First-principles data

As3O14PSi2 (space group P1), -2% biaxial strain in the (001) plane by DFT (PBEsol) -> V/N 10 Å³/atom
Bi2SbTe3 (space group P3m1) by PBE+D3(BJ) -> V/N 33 Å³/atom
Ta2TiW2 (space group Cm), -2.4% uniaxial strain along [001] by EAM (force field) -> V/N 17 Å³/atom
Zr3TaAl2C2 (space group P3m1) by r2SCAN meta-GGA -> V/N 16 Å³/atom